We ran r²SCAN on Zn_Hf point defect close to the interface of amorphous HfO2 on amorphous InGaZnO4 (0.5 Å into the amorphous HfO2 from interface 2, at a site bonded to 8 O, Fermi level at the VBM of amorphous InGaZnO4, against hcp Zn and hcp Hf) (remark: one site in one model; not checked against measurements) and found that its formation energy (charge -1) is 10.41 eV and its formation energy (charge -2) is 11.41 eV.

We ran r2SCAN ΔSCF on HSE06+D3(BJ) geometries on an O atom (bonded to 2 Hf at 1.96 to 1.98 Å with an angle of 136°; 3.1 Å from the defect's centre; 2.1 Å into the amorphous HfO2 from the interface) at an O dangling bond (backed by three Hf) (charge -1; 2.0 Å into the amorphous HfO2 from the interface) in a stack of amorphous HfO2 on monolayer MoS2 (remark: atoms' shifts narrowly missed their lab check; one small model of the interface) and found that its core-level O 1s binding-energy shift (relative to the same atom without the defect) is -0.21 eV.

We ran harmonic transition-state theory on r2SCAN+rVV10//rev-vdW-DF2 on silicon-assisted abstraction MoO2Br2* + Si* → MoO2Br* + SiBr* on Mo(321) precovered with 5.4 Si per nm² (1.11 nm² cell) (remark: the same calculation in rev-vdW-DF2 missed its lab check on clean surfaces' barriers; it may split as it lands; may be too fast, as any rise to the separated fragments isn't counted) and found that its log10 of the forward rate constant in s⁻¹ (200 °C, per site at unit coverages) is 4.6, its log10 of the forward rate constant in s⁻¹ (300 °C, per site at unit coverages) is 6.1 and its log10 of the forward rate constant in s⁻¹ (400 °C, per site at unit coverages) is 7.1.

We ran DD-r2SCAN on Zr at a substitutional site in carbon (#227) (net spin 1 μB at charge +1 and 0 μB at charge 0) (remark: such values missed their lab check) and found that its relaxation energy (charge +1, from the geometry of charge 0) is 0.26 eV, its Huang Rhys factor (charge +1, from the geometry of charge 0) is 4.7, its effective phonon energy (charge +1, along the +1/0 configuration coordinate) is 56 meV, its relaxation energy (charge 0, from the geometry of charge +1) is 0.26 eV, its Huang Rhys factor (charge 0, from the geometry of charge +1) is 4.5 and its effective phonon energy (charge 0, along the +1/0 configuration coordinate) is 59 meV.

When InAlP2 (P-4m2) with C on 6.25% of the Al sites (6.8×10²⁰ cm⁻³) (ordered alloy, periodic array of neutral dopants, at the undoped r2SCAN lattice, site symmetry m, no spin-orbit coupling) is calculated with r²SCAN (remark: not checked against measurements; another form is close in energy, and other methods may prefer it; other states lie between the host-like edges), the calculated change in the band gap on doping (between the host-like band edges) is 0.038 eV.

We ran r²SCAN on a free-standing [10-10] NW (diameter 0.47 nm) of Ni2Al3 (#164) (9 atoms per repeat, as Al5Ni4, 300 K, current along the wire) (remark: not checked against measurements; partly reconstructed from the ideal cut; magnetic here, unlike the bulk, perhaps spuriously; functionals differ widely on its moments; its moments gain little, and may vanish with more k-points; very sensitive to the Fermi level) and found that its ballistic conductance is 1.59 G₀, its ballistic conductance per cross-sectional area is 0.704 ×10¹⁵ S/m², its ratio to the bulk's ballistic conductance per area is 1.22, its ratio to the bulk's conductivity (at the same constant relaxation time) is 0.826 and its share of the ballistic conductance in the majority spin channel is 46 %.

When an Ag interstitial defect in alpha-aluminum(III) oxide (charge +2, spin 1/2, about Ci symmetry, nucleus: Al with 6 O at 1.82 to 1.99 Å, 3.71 Å from the atom with the most spin, mean of 2 alike) is calculated with PBEsol on HSE06 geometries (remark: the isotropic part lacks core polarization), the isotropic ²⁷Al hyperfine coupling a is 3.53 MHz and the axial ²⁷Al hyperfine coupling b (A∥ = a + 2b) is 0.98 MHz.

When an In atom (bonded to 5 O; 3.14 Å from the defect) at an O vacancy (charge +2; the missing O was bonded to 1 In and 2 Ga; nearest metals Ga at 2.2 Å, In at 2.2 Å, Ga at 2.8 Å, Zn at 3.0 Å and In at 3.1 Å) in amorphous multicomponent oxide with In, Ga and Zn cations in a mole ratio of 2:3:1 is calculated with r²SCAN (remark: such values missed their lab check, which had only other elements; a learned potential made the glass; the sign means little, as η is near 1), the quadrupole coupling C_Q of ¹¹⁵In is -158 MHz and the field-gradient asymmetry η is 0.95.

We ran optB88-vdW//rev-vdW-DF2 on the SiH2I2* → SiHI2* + H* step on Si-terminated NiSi2(111) at a CO precoverage of 7.8 nm⁻² (1.15 nm² cell) (remark: the same calculation in rev-vdW-DF2 missed its lab check on clean surfaces' barriers; the layer has a lower arrangement that the search missed; the surface itself rearranges; counts from the reactant's rearranged layer; the top may be too high, as its layer is in a higher form than the reactant's; the layer is metastable) and found that its energy of the transition state relative to the gas-phase reactant is 0.43 eV.

When a defect pair of N-site C and Al-site Zr in wurtzite aluminium nitride (charge 0, atom: Zr with 1 C at 2.04 Å and 4 N at 2.07 to 2.92 Å, part of the defect) is calculated with r²SCAN, the Bader charge of Zr (ground state) is 2.14 e.

When the gas-phase protolysis Pt(CH3)3Cp + PH3 → Pt(CH3)2(PH2)Cp + CH4 is calculated with transition-state theory with Eckart tunneling on ωB97M-V//ωB97X-D3(BJ) (remark: this method missed its lab check on rates), the log10 of the rate constant in cm³ molecule⁻¹ s⁻¹ (100 °C, high-pressure limit) is -39.0, the log10 of the rate constant in cm³ molecule⁻¹ s⁻¹ (200 °C, high-pressure limit) is -33.7, the log10 of the rate constant in cm³ molecule⁻¹ s⁻¹ (300 °C, high-pressure limit) is -30.2 and the log10 of the rate constant in cm³ molecule⁻¹ s⁻¹ (400 °C, high-pressure limit) is -27.7.

When the AlH3(N(CH3)3) adsorbate on the Al,Ni-terminated NiAl(110) slab bearing 2.1 preadsorbed PF3 per nm² (0.94 nm² cell) is calculated with r2SCAN+rVV10//rev-vdW-DF2 (remark: the same calculation in rev-vdW-DF2 missed its lab check on clean surfaces), the adsorption energy (negative if bound) is -2.49 eV and the change in adsorption energy from the clean surface (positive if weaker) is -0.15 eV.

We ran r2SCAN+rVV10 on HCl/GaAs(110) (6.7 molecules nm⁻² adsorbed on the clean surface) (1.35 nm² cell) (remark: a rebuilt layer, which a real surface needn't reach; from a provisional projection) and found that its mean ICOHP of the intact back bonds to Ga before the modification (surface As bonded to 1 H of the added atoms) is -4.91 eV and its mean ICOHP of the intact back bonds to Ga after the modification (surface As bonded to 1 H of the added atoms) is -5.09 eV.

When Ti diffusion via vacancies in ditantalum carbide (#164) (on Ta's site, paired with a vacancy of Ta, rich limits set by the pure elements or spontaneous vacancies, ignoring other compounds) is calculated with RPBE on r2SCAN geometries (remark: the same calculation in r2SCAN missed its lab check; diffusion in real samples may be far faster), the activation energy of diffusion with equilibrium vacancies (Ta-rich) is 8.29 eV and the activation energy of diffusion with equilibrium vacancies (C-rich) is 7.30 eV.

When an ordered monolayer of the thiol C4H10S (R-SH → RS* + ½ H2, R = butyl) on clean Nb(110) (4.34 molecules per nm², 1 per cell) is calculated with r2SCAN+rVV10 on rev-vdW-DF2 geometries (remark: not checked against measurements), the reaction energy per molecule (from the uncoated surface and the gas, negative if favourable) is -3.25 eV and the work function of the uncoated surface is 4.67 eV.

When a defect pair of In-site Mo and In-site Si in bixbyite diindium trioxide (#206) (charge +2, C1 symmetry, atom: the defect's Si, with 4 O as neighbours) is calculated with r²SCAN, the on-site force constant (stiffest axis, with all other atoms held) is 35.0 eV/Å², the on-site force constant (middle axis, with all other atoms held) is 32.5 eV/Å² and the on-site force constant (softest axis, with all other atoms held) is 26.6 eV/Å².

We ran r2SCAN ΔSCF on a Ga atom (with a share of the trapped electrons; neighbours O at 1.89, 1.93 and 1.96 Å; nearest metal Ga at 2.63 Å; 1.49 Å from the defect) at an O vacancy (charge 0; the missing O was bonded to 3 Ga; nearest metals Ga at 1.5 Å, Ga at 1.5 Å, Ga at 2.4 Å, Ga at 3.0 Å and Ga at 3.0 Å) in a-In-Ga-O (cation ratio In:Ga = 1:2) (remark: not checked against measurements; a learned potential made the glass) and found that its core-level Ga 2p binding-energy shift (relative to its element's mean in the defect-free film) is 0.15 eV.

When the aqueous cleavage of the Ge-Ge bond of GeH(GeH3)(OH)-GeH3 (a cluster model of germanium) by HF with H3O⁺ (3 further explicit waters, etchant at 1 mol/L, its parts already together, an alternative to the lowest path found, direct path with no adduct) is calculated with PBE0-D3(BJ)/SMD//B3LYP-D4 (remark: this method missed its lab check; the vibrations don't confirm a saddle; ωB97M-V's barriers for Ge and SiGe are far above those from measured etch rates), the Gibbs energy barrier at 25 °C (largest rise from the reactants or any minimum reached first) is 155.2 kJ/mol.

When C on Si's site next to Cl on C's site in 4H-SiC (P63mc) (on the hexagonal site of C and the quasi-cubic site of Si, net spin 0 μB at charge +1 and 1 μB at charge 0) is calculated with DD-r2SCAN, the transition level above valence band (+1/0) is 2.72 eV and the transition level below conduction band (+1/0) is 0.78 eV.

We ran HISS on V_O near an interface of HfO2/SiO2/Si(001) (4.6 Å into the amorphous HfO2 from interface 3, the second interface of SiO2 with HfO2, at a site bonded to 3 Hf) (remark: one site in one model; a metastable level in HSE06; includes a wider rearrangement of the stack; not converged with the cell's size; a lower structure may be missing; the same calculation in HSE06 missed its lab check) and found that its transition level above valence band of Si (+2/+1) is 1.40 eV.

We ran rev-vdW-DF2 with HSE06 band edges on interstitial Ru in Dy2O3 (Ia-3) (with the pure elements as reservoirs) (remark: a lower state may be missing; the guest's 4f shell is frozen; not checked against measurements) and found that its formation energy with Fermi level in mid gap is 3.23 eV and its most stable charge with Fermi level in mid gap is 2 e.

We ran r2SCAN+rVV10 on the etch step CF4(g) → CF3 (on 1 O) + F (on 1 W) (CF4 breaking its C-F bond) on bare (001) surface of monoclinic WO3 (1.08 nm² cell) (remark: not checked against measurements; a lower path may exist) and found that its activation barrier (from the adsorbed state) is 2.53 eV, its transition-state energy (relative to the separated reactants) is 2.12 eV, its reverse barrier (from an intermediate) is 2.76 eV and its overall barrier (largest rise from any state to a later one) is 2.53 eV.

We ran r²SCAN on interfacial N in the Cu(111)/SiO2(0001) coincidence interface (crystalline SiO2, α-quartz structure, O-terminated) (one solute atom per 0.66 nm², matched at 4:1 surface cells, rotated by 0°, SiO2 strained by 2.8% and 2.8%) (remark: not checked against measurements; an idealized interface, with no sites tried inside the SiO2) and found that its segregation energy from an interstitial site in bulk Cu (negative if bound) (most stable site) is -0.62 eV.

When a C atom (bonded to O and 2 C; one of 2 alike) of intact adsorbed acetylacetone (enol) on hydroxylated m-HfO2(-111) surface with terminal OH, bridging OH and H2O coverages of 2.3, 2.3 and 2.3 nm⁻² (coverage 0.76 per nm²) is calculated with HSE06 ΔSCF on r2SCAN+rVV10 geometries (remark: its lab check passed, but had no case like this; at best metastable, as a reacted form is lower; less sure, as electrons probably drifted into a level that the hole pulls down), the core-level C 1s binding energy (from the vacuum level of the adsorbate-free surface, calibrated to one measured line) is 293.17 eV.

We ran ωB97X-D3(BJ) on the transition state of the gas-phase ligand exchange Rh(EtCp)(chd) + AlCl3 → Rh(chd)Cl + Al(EtCp)Cl2 (singlet path, step 1 of 2; chd: 1,3-cyclohexadiene) and found that its Rh-C distance (bond that the reaction breaks) is 2.19 Å, its Rh-C Mayer bond order (bond that the reaction breaks) is 1.21, its Al-Cl distance (bond that the reaction breaks) is 2.16 Å, its Al-Cl Mayer bond order (bond that the reaction breaks) is 0.91, its Rh-Cl distance (bond that the reaction forms) is 2.81 Å and its Rh-Cl Mayer bond order (bond that the reaction forms) is 0.24.

We ran PBEsol ΔSCF on r2SCAN+rVV10 geometries on a surface Ru atom (bonded to O and 9 Ru, and to C of the adsorbate; 1.0 Å below the adsorbate-free surface's top heavy atom; one of 2 alike) beside reacted ZnEt2 (split into C2H5Zn (on Ru) and C2H5 (on Ru)) on Ru(0001)-(2×2) with 0.25 ML of O in hcp sites (coverage 0.57 per nm²) (remark: its lab check passed, but had no case like this; other products may be lower) and found that its core-level Ru 3d5/2 binding energy (from the Fermi level, calibrated to one measured line) is 280.14 eV and its core-level Ru 3d5/2 binding-energy shift (relative to the substrate's own line) is 0.15 eV.

We ran RPBE on r2SCAN geometries on one impact of a neutral 5 eV Cl atom on clean W(110) (incident along the normal, on a line that passes 0.87 Å from W at the top and 0.84 Å from W 2.1 Å below the top, slab at 0 K) (remark: not checked against measurements; a longer run might end differently; one trajectory, not a mean) and found that its lasting energy change (of the relaxed slab holding the Cl and whatever left it, at rest, over the untouched slab and the free projectile) is -3.59 eV.

When an O atom (neighbours Ga at 1.84 Å (which has 4 O), In at 2.12 Å (5 O), In at 2.13 Å (6 O), In at 2.47 Å (6 O); 2.4 Å from the defect) at an O vacancy holding one H (charge +1; as H on metal; the missing O was bonded to 3 In; nearest metals In at 2.0 Å, In at 2.1 Å, In at 2.3 Å, Zn at 2.8 Å and Ga at 3.3 Å) in amorphous multicomponent oxide with In, Ga and Zn cations in a mole ratio of 3:1:1 is calculated with r²SCAN (remark: not checked against measurements; a learned potential made the glass; includes a lasting rearrangement of the glass; without the cell's charged background, about 0.2 eV higher per unit of positive charge; with the core hole its sign may differ), the initial-state O 1s binding-energy shift (relative to its element's mean in the defect-free film) is 0.45 eV and the initial-state O 1s binding-energy shift (relative to the same atom without the defect) is 0.63 eV.

We ran r2SCAN molecular dynamics on one impact of a neutral 75 eV Ar atom on pristine Si(100) in the p(2×2) asymmetric-dimer structure (incident along the normal, on a line that passes 1.79 Å from Si at the top and 0.84 Å from Si 1.4 Å below the top, slab at 0 K, depths below the host's highest atom, negative above it) (remark: one trajectory, not a mean) and found that its kinetic energy of the slab (at 0.7 fs) is 0.00 eV, its kinetic energy of the slab (at 4.1 fs) is 0.00 eV, its kinetic energy of the slab (at 7.5 fs) is 0.00 eV, its kinetic energy of the slab (at 11 fs) is 0.03 eV, its kinetic energy of the slab (at 14.4 fs) is 0.19 eV and its kinetic energy of the slab (at 18 fs) is 0.86 eV.

We ran ωB97M-V//r2SCAN+rVV10 on Ru(EtCp)2 adsorbed on hydroxylated wurtzite ZnO(0001), with 5.6 bridging OH per nm² (coverage 0.92 per nm², intact) (remark: not checked against measurements; the slab has an unscreened polarization field) and found that its adsorption energy (negative if bound) is -1.19 eV.

When Al on W's site in amorphous W64B20N16 (mean over sites) is calculated with r²SCAN (remark: not checked against measurements; a learned potential made the glass; only 2 sites gave a value; sites were chosen for an easy hop of the host's atom), the binding energy to a neighbouring W vacancy (positive if they attract) is 0.13 eV.

When tetragonal (P42/nmc) Hf0.5Zr0.5O2 with Ti on 12.5% of the cation sites (clamped to the polar phase's (001) plane at -2% biaxial strain, in its own lowest orientation, one quasi-random Hf14Zr14Ti4O64 cell) is calculated with DFT-LDA (remark: not checked against measurements; the tetragonal cell is distorted, and is tetragonal only on average), the shortest edge of the pseudocubic cell is 4.854 Å, the middle edge of the pseudocubic cell is 5.068 Å and the longest edge of the pseudocubic cell is 5.185 Å.